Simulation summary

(1,5-cyclooctadiene)dimethylplatinum adsorbed on α-cristobalite SiO2(101) with 4.9 single silanols per nm², coverage 0.61 per nm², intact by RPBE-D3//r²SCAN+rVV10 (remark: the same calculation in r2SCAN+rVV10 missed its lab check) => binding energy to the surface (negative if bound) -0.86 eV